Simulation summary

r2SCAN+rVV10 run on pristine α-MoO₃(010), ligand transfer O* + SOF2 → O-SOF* + F*, which hands F to a top Mo atom (originally bonded to 6 O), periodic surface cell, 1.29 nm² in area (remark: the slab may be too thin) finished: F-Mo separation at the saddle point (bond formed in the reaction) = 2.02 Å, S-O separation at the saddle point (bond formed in the reaction) = 2.01 Å, interatomic S-F distance in the activated complex (bond cleaved by the reaction) = 2.37 Å, lower bound on the imaginary-mode wavenumber of the transition state = 205 1/cm